DFT results

r²SCAN gives Li3CuSiS4 in Pnma a calculated direct gap Eg^dir of 2.46 eV.